Simulation summary

Formula; Space group; System; Theory; Result; expt.
Si₁₆BC₁₅; No. 6; without spin polarization; r²SCANh; crystal density 3.19 g/cc; -
LiYGeSe₄; No. 62; -; r²SCAN+rVV10; "crystal density 4.48 g/cc; ΔE vs. competing phases 43 meV per atom; cohesive energy (E_coh) 4.18 eV atom⁻¹"; -
Ga₃F₈; No. 12; -; r2SCAN meta-GGA; "crystal density 3.83 g/cc; ΔE vs. competing phases 29 meV per atom; cohesive energy (E_coh) 4.16 eV atom⁻¹"; -
Mn₂Fe₃NiSi₂; No. 134; -; r2SCAN meta-GGA; "crystal density 7.37 g/cc; ΔE vs. competing phases 99 meV per atom; cohesive energy (E_coh) 4.54 eV atom⁻¹; Fermi-level density of states 0.51 per eV per atom"; -
NaSr₅Mn₆O₁₈; No. 36; -; r2SCAN meta-GGA; "crystal density 5.20 g/cc; ΔE vs. competing phases 44 meV per atom; cohesive energy (E_coh) 5.14 eV atom⁻¹; Fermi-level density of states 0.50 per eV per atom"; -
CuI; No. 63; -; optB86b-vdW; "crystal density 5.55 g/cc; ΔE vs. competing phases 53 meV per atom"; CuI (F-43m): density = 5.6 g/cm³
NiIr3Si4; R3; no spin; r2SCAN meta-GGA; "crystal density 12.12 g/cc; cohesive energy (E_coh) 6.13 eV atom⁻¹; Fermi-level density of states 0.276 per eV per atom"; -
V₁₂O₂₉; No. 1; -; r2SCAN meta-GGA; "crystal density 3.72 g/cc; cohesive energy (E_coh) 5.85 eV atom⁻¹"; -